Simulation summary

formula & space group & system & theory & result \\
\hline
As4Ba3O19U2 & #15 & - & DFT (r2SCAN) & E_form -2.5 eV per atom \\
CuIr4Sc5 & #123 & - & DFT (r2SCAN) & Re(ε) at 633 nm -9.1; ε″(633 nm) 12 \\
Pd2Y3Zn & #164 & - & DFT (r2SCAN) & absorptive part of the interband relative permittivity at 0.5 eV 75; absorptive part of the interband relative permittivity at 0.75 eV 34; absorptive part of the interband relative permittivity at 1 eV 16; absorptive part of the interband relative permittivity at 1.25 eV 11; absorptive part of the interband relative permittivity at 1.5 eV 6.9; absorptive part of the interband relative permittivity at 2 eV 7.5 \\
AgC2LuO6 & #15 & - & DFT (r2SCAN) & average partial charge on silver by Bader partitioning 0.72 e; average partial charge on lutetium by Bader partitioning 2.33 e; average partial charge on carbon by Bader partitioning 2.38 e; average partial charge on oxygen by Bader partitioning -1.30 e \\
Ge4Ir2Y3 & #12 & - & DFT (r2SCAN) & volume 20 Å³/atom \\
C18H22N4O6 & P-1 & - & r2SCAN+rVV10 & per-atom electron population of the occupied C(2p) states 2.7; band center ε_2p − E_VBM of occupied C states -4.80 eV; per-atom electron population of the occupied H(1s) states 0.7; band center ε_1s − E_VBM of occupied H states -5.58 eV; per-atom electron population of the occupied O(2p) states 4.7; band center ε_2p − E_VBM of occupied O states -3.11 eV \\
AuCa2Pt2 & #71 & - & DFT (r2SCAN) & ρλ figure of merit along the worst transport axis 29.8 ×10⁻¹⁶ Ω m² \\
Ca3Ir2Si3 & Cmcm & - & hybrid DFT (HSE06) & computed energy gap 0.0 eV \\
Eu4N2BrCl & P-6m2 & - & DFT (r2SCAN) & volume 22 Å³/atom \\
Si2Sn2Sr3 & #71 & - & DFT (r2SCAN) & density ρ 4.44 g/cm3 \\
RbIn2PuI6 & R3 & - & r2SCAN+rVV10 & E_form -1.1 eV per atom \\
Ca3Pt2Zn4 & #12 & - & DFT (r2SCAN) & absorptive part of the interband relative permittivity at 0.5 eV 87; absorptive part of the interband relative permittivity at 0.75 eV 45; absorptive part of the interband relative permittivity at 1 eV 27; absorptive part of the interband relative permittivity at 1.25 eV 23; absorptive part of the interband relative permittivity at 1.5 eV 19; absorptive part of the interband relative permittivity at 2 eV 13 \\
NiRb2S4Ta & #70 & - & r2SCAN+rVV10 & site-projected magnetic moment of Ni 0.82 μ_B; site-projected magnetic moment of S 0.03 μ_B \\
Hf2IrRu & #123 & - & DFT (r2SCAN) & bare Drude plasma energy 5.31 eV; lowest bare plasma energy over all polarisations 4.05 eV; lowest plasmon excitation energy 15.79 eV; solar absorptance α_s (opaque) 44 %; T_vis of a 10 nm film 32 %; hyperbolic spectral bandwidth Δ(ħω) 0.00 eV \\
Sr2IrSn8 & P4/mmm & 119Sn Mössbauer spectrum & DFT (r2SCAN) & average isomer shift relative to CaSnO3 or SnO2 2.45 mm/s \\
O6Si2V & #15 & - & r2SCAN+U & electron m* at 8° relative to the c axis 5.0 m_e; electron mass parallel to the b-axis 6.5 m_e; electron effective mass m* along a direction tilted 8° from the reciprocal axis a* 14 m_e \\
Cr2TiV2 & #63 & - & DFT (r2SCAN) & nearest-neighbour V–Cr distance 2.51 Å; nearest-neighbour Ti–Cr distance 2.63 Å \\
SrAl2(P2O7)2 & P-1 & - & r2SCAN shifted to the HSE06 gap & index of refraction at 27° to the a-axis for a wavelength of 589 nm 1.62; index of refraction at 589 nm for light polarized 40° from the c-axis 1.63; principal refractive index at 589 nm (29° from b) 1.63 \\
C2GaGeMn4 & #187 & - & DFT (r2SCAN) & absorptive part of the interband relative permittivity at 3 eV 15; absorptive part of the interband relative permittivity at 5 eV 14 \\
Rb2(NH3)2C2 & #12 & - & DFT (r2SCAN) & average partial charge on rubidium by Bader partitioning 0.85 e; average partial charge on carbon by Bader partitioning -0.75 e; average partial charge on nitrogen by Bader partitioning -1.28 e; average partial charge on hydrogen by Bader partitioning 0.39 e \\
Ni3Y & #166 & - & DFT (r2SCAN) & elastic tensor component C11 226 GPa; elastic tensor component C12 116 GPa; elastic tensor component C13 92.5 GPa; elastic tensor component C33 245 GPa; elastic tensor component C44 58.4 GPa; elastic tensor component C14 9.7 GPa \\
CrF10Sb & #14 & - & hybrid DFT (HSE06) & computed energy gap 3.1 eV \\
La2PdPtSb2 & #156 & - & r2SCAN+rVV10 & V_zz at the Pd nucleus 14.0 ×10²¹ V/m²; asymmetry parameter of the electric field gradient at Pd 0.00; abs(C_Q) for Pd 223 MHz; position of the highest-frequency peak in the palladium NQR spectrum 66.8 MHz \\
Ga8LaMn4 & #139 & - & DFT (r2SCAN) & per-atom electron population of the occupied Ga(4s) states 1.1; barycentre of the filled part of the Ga 4s band referenced to the Fermi energy -6.62 eV; per-atom electron population of the occupied Ga(4p) states 2.2; barycentre of the filled part of the Ga 4p band referenced to the Fermi energy -3.79 eV \\
GeHfS4 & #36 & - & r2SCAN+rVV10 & volume 22 Å³/atom \\
BMo3 & #63 & - & DFT (r2SCAN) & computed energy gap 0.0 eV \\
CoO24P6W3 & #146 & - & r2SCAN+U shifted to the HSE06 gap & computed absorption onset energy minus bandgap 0.09 eV; optical absorption edge at 10 μm⁻¹ (direct transitions only) 2.49 eV; direct optical absorption coefficient α at λ = 589 nm 1.3 per μm; η_max of an ideal 0.5 μm thick solar cell (direct transitions only) 25.6 % \\
KReF8 & P4/nmm & - & DFT (r2SCAN) & V_zz at the K nucleus 1.15 ×10²¹ V/m²; asymmetry parameter of the electric field gradient at K 0.00; abs(C_Q) for K 1.67 MHz; position of the highest-frequency peak in the potassium NQR spectrum 0.836 MHz; V_zz at the Re nucleus 23.3 ×10²¹ V/m²; asymmetry parameter of the electric field gradient at Re 0.00 \\
Cr2Si3Ti3 & #193 & - & DFT (r2SCAN) & 3d-projected local density of states at the Fermi level per eV per titanium atom 0.78; 3d-projected local density of states at the Fermi level per eV per chromium atom 0.90; 3p-projected local density of states at the Fermi level per eV per silicon atom 0.071 \\
C5H7Cl4N2Sb & #14 & - & r2SCAN+rVV10 & computed lowest direct bandgap 3.90 eV; computed SOC-corrected band gap 3.70 eV \\
Ca6Ga2Sb & #71 & - & DFT (r2SCAN) & plasma energy 1.95 eV; square root of the mean-square Fermi velocity 3.17 ×10⁵ m/s; product of electrical resistivity ρ and carrier mean free path λ 47.8 ×10⁻¹⁶ Ω m²; lowest plasma frequency ω_p 1.31 eV; Drude plasma energy (maximum over directions) 2.69 eV; ρλ along the most favorable axis 31.3 ×10⁻¹⁶ Ω m² \\
Ba3Cu2F2O4 & #139 & - & DFT (r2SCAN) & elastic tensor component C11 178 GPa; elastic tensor component C12 78.8 GPa; elastic tensor component C13 51.1 GPa; elastic tensor component C33 144 GPa; elastic tensor component C44 31.3 GPa; elastic tensor component C66 68.9 GPa \\